Simulation summary

Calculations on NbWTi2O8 [Pm, #6] with DFT-PBE yield an electronic DOS in a window of about ±0.4 eV centered on the Fermi energy of 0.429 states/eV per atom.